Crystal	Symmetry	Case	Theory	Remark	Result
Fe2Pt5Ni3	P4/mmm	Ir substituting for Pt (site 2 of 3), 10% Ir	r²SCAN+rVV10	-	mean density of states in a window of roughly ±0.4 eV centred on EF 0.888 states/eV per atom; spin polarization ratio near the Fermi energy -53.61 %; total spin magnetic moment of the cell 22.37 Bohr magnetons; maximum site-projected spin moment 3.287 Bohr magnetons
orthorhombic Pb3SnSe4	Pmn2_1, #31	germanium-for-lead substitution (Ge_Pb) (site 1 of 2), 1/12 substitution	r²SCAN+rVV10+SOC	doubtful: it includes the strain energy of another functional's geometry	ΔE_sub 0.87 eV
La2SbSe	R-3m	-	SevenNet-0 (machine-learned potential)	-	ΔEf -1.66 eV per atom
monoclinic Cd3S2O	Cc, #9	-	MACE-MPA-0 (machine-learned potential)	-	volume 22.6 Å³ per atom
orthorhombic TiTaB3	Cmcm, #63	(001)-oriented surface, 10.7 Å slab	HSE03	-	calculated band gap 0.00 eV
tetragonal Cs2SnCl4Br2	I4/mmm, #139	(100)-oriented surface, 11.3 Å slab	DFT-HSE06	-	E_surf 0.08 J m-2
Au3In4Bi3	P3m1	-	PET-MAD-S 1.6 (machine-learned potential)	-	G_Hill 5.50 GPa; polycrystalline Young's modulus (Hill) 15.95 GPa; elastic constant C11 59.24 GPa; elastic constant C12 52.61 GPa; elastic constant C13 47.51 GPa; elastic constant C33 71.95 GPa
tetragonal TiAu4	I4/m, #87	-	DFT-HSE06	-	volume 16.9 Å³ per atom
tetragonal Rh4Cu5	I4/mmm, #139	nickel-for-copper substitution (Ni_Cu) (next to 4 Cu and 8 Rh), 1/15 substitution	DFT-r2SCAN	-	mean density of states in a window of roughly ±0.4 eV centred on EF 1.083 states/eV per atom
Y2Ge3N4O3	-	(100) surface slab, slab thickness of about 8 Å, indexed in the ordered cell, N atoms nearest the surface replaced with Sb	DFT-PBEsol	-	ionization potential 4.08 eV
orthorhombic PuSi	Pnma, #62	germanium-for-silicon substitution (Ge_Si), doped with 25% germanium	DFT-r2SCAN	-	mean density of states in a window of roughly ±0.4 eV centred on EF 1.175 states/eV per atom; spin polarization ratio near the Fermi energy 74.14 %; total spin magnetic moment of the cell 23.7 Bohr magnetons; maximum site-projected spin moment 5.108 Bohr magnetons
orthorhombic Rb2SiAs2	Ibam, #72	neutral silicon vacancy defect (v_Si), calculated in a cell of 30 atoms	DFT-HSE06	-	calculated widest band gap in the vicinity of the Fermi level 0.965 eV; calculated energy separation between the highest filled and lowest empty states 0.965 eV
rhombohedral Li2HCl	R-3m, #166	-	DFT-r2SCAN	-	ΔEf -1.19 eV per atom
trigonal ordered GaP0.75Sb0.25	P3m1, #156	neutral phosphorus vacancy defect (v_P) (site 3 of 3), vs. pure elements, 32 atoms/cell	DFT-HSE06	doubtful: it includes the strain energy of another functional's geometry	ΔEf 3.47 eV
hexagonal CrSnO2	P6_3/mmc, #194	bismuth-for-tin substitution (Bi_Sn), 1/8 substitution	DFT (LDA)	-	mean density of states in a window of roughly ±0.4 eV centred on EF 0.212 states/eV per atom; spin polarization ratio near the Fermi energy 45.88 %; total spin magnetic moment of the cell 23.56 Bohr magnetons; maximum site-projected spin moment 2.830 Bohr magnetons
orthorhombic CdHg2S2Se	Cmc2_1, #36	(010)-oriented surface, 10.9 Å slab	PBEsol+D3(BJ)	doubtful: it includes the strain energy of another functional's geometry	E_surf 0.53 J m-2